When the etch step (*Si)2(*SiH)SiH + H2O(g) → (*Si)(*SiH)SiH(OH) + *SiH (H2O breaking the Si-Si back bond) on dimer-reconstructed Si(100)-(2×1) surface with each dimer atom capped by one H (1.18 nm² cell) is calculated with ωB97M-V//r2SCAN+rVV10 (remark: r2SCAN+rVV10 missed its lab check on barriers), the barrier height measured from the adsorbed state is 1.72 eV, the energy of the transition state relative to the isolated reactants is 1.45 eV, the barrier height for the reverse reaction is 1.56 eV and the overall barrier (largest rise from any state to a later one) is 1.72 eV.